Calculated properties

crystal  symmetry  functional  remark  mixing enthalpy with respect to Pm MgPt<sub>3</sub>N<sub>3</sub>F<sub>3</sub> and Pm MgPd<sub>3</sub>N<sub>3</sub>F<sub>3</sub> [meV/atom]
PtPd<sub>2</sub>MgN<sub>3</sub>F<sub>3</sub>  Pm, #6  PET-MAD-S 1.6 (machine-learned potential)  doubtful: the cell and its end members may not have kept one structure  -61.58